First-principles data

Crystal & System & Theory & Remark & Si 2p ΔBE due to the defect (initial state, single atom, r = 3.7 Å from the defect centre) [eV] & Change in Si 2p binding energy on introducing the defect (initial-state model, 2-atom average at 3.9 Å from the defect centre) [eV] & Si 2p ΔBE due to the defect (initial state, single atom, r = 4.0 Å from the defect centre) [eV] & O 1s ΔBE due to the defect (initial state, single atom, r = 4.0 Å from the defect centre) [eV] & O 1s ΔBE due to the defect (initial state, single atom, r = 4.1 Å from the defect centre) [eV] & Si 2p ΔBE due to the defect (initial state, single atom, r = 4.1 Å from the defect centre) [eV] \\
\hline
Si(001)–SiO$_2$ interface model 3 & Si dangling bond (backed by three Si, a centre of the Pb family) with added F (charge 0; 0.5 Å into the Si from the interface; nearest its centre are F at 0.8 Å, Si at 0.8 Å and Si at 2.7 Å) in a stack & PBEsol on HSE06 geometries & atoms' shifts narrowly missed their lab check; one small model of the interface & 0.02 & 0.00 & 0.00 & -0.03 & -0.03 & -0.01 \\